Simulation summary

| Crystal | System | Method | Remark | Co 2p3/2 BE (vs. E_F, one-point calibration to experiment) [eV] |
|---|---|---|---|---|
| pristine Co(0001) | surface Co atom (bonded to 9 Co, and to 2 C of the adsorbate; 0.1 Å above the adsorbate-free surface's top heavy atom; one of 2 alike) beside intact adsorbed PhSH, adsorbed at a surface density of 1.19 × 10¹⁴ per cm² | PBEsol ΔSCF on r2SCAN+rVV10 geometries | its lab check passed, but had no case like this; its calibration, in a metal, may not carry over; at best metastable, as a reacted form is lower; about the mean of a spin-split line | 778.23 |